L12 GaFe3 (space group Pm-3m), (100) face / DFT (r2SCAN) / surface energy 2.22 J/m²
LiNa5B6O12 (space group P1), (010) face / DFT (r2SCAN) / surface energy 0.61 J/m²
InSe (space group I4/m), (100) face / r2SCAN+rVV10 / surface energy 0.45 J/m²
TaTiBaNaO6 (space group F-43m), (100) face / DFT (r2SCAN) / surface energy 1.04 J/m²
AlFe3Ti2 (space group Cmcm), (110) face / DFT (r2SCAN) / surface energy 2.24 J/m²
CoLaB4 (space group Pbam), (021) face / DFT (r2SCAN) / surface energy 1.60 J/m²
Co6Fe6Er2P7 (space group P-6), (10-10) face / DFT (r2SCAN) / surface energy 1.83 J/m²
NaFeSe2 (space group R3), (41-50) surface / r2SCAN+rVV10 / surface energy 0.49 J/m²
Co2TaHf (space group Fm-3m), (111) face / DFT (r2SCAN) / surface energy 2.74 J/m²
Sc4As3 (space group P4/nmm), (110) face / r2SCAN+rVV10 / surface energy 1.08 J/m²
Sc3RhO6 (space group R3), (0001) surface / r2SCAN+rVV10 / surface energy 1.92 J/m²
BeTi3O (space group Cmcm), (001) face / DFT (r2SCAN) / surface energy 2.34 J/m²
TiMnH (space group Pmma), (111) surface / DFT (r2SCAN) / surface energy 1.66 J/m²
V2NdBaO6 (space group P4/mmm), (201) face / DFT (r2SCAN) / surface energy 1.19 J/m²
BaB2C4 (space group C2), (001) face / DFT (r2SCAN) / surface energy 0.91 J/m²
chalcopyrite SnZnN2, (110) face / DFT-PBEsol / surface energy 1.61 J/m²
MnCa2BaPHF4 (space group P4/nmm), (102) face / DFT (r2SCAN) / surface energy 0.68 J/m²
ScMnNi4 (space group F-43m), (100) surface / DFT (r2SCAN) / surface energy 2.17 J/m²
SnHgAs2 (space group I-42d), (103) face / r2SCAN+rVV10 / surface energy 0.57 J/m²
AlNaGe3O8 (space group R-3m), (10-11) face / DFT (r2SCAN) / surface energy 0.98 J/m²
Mn3MgTe4 (space group P4/nmm), (001) face / r2SCAN+rVV10 / surface energy 0.15 J/m²
Zn4P2S (space group P43212), (106) surface / r2SCAN+rVV10 / surface energy 0.77 J/m²
Pd5CoSi3 (space group Amm2), (131) face, without spin polarization / DFT-PBEsol / surface energy 1.72 J/m²
Mn7Nb4Zr2 (space group R-3m), (01-12) face / DFT (r2SCAN) / surface energy 2.02 J/m²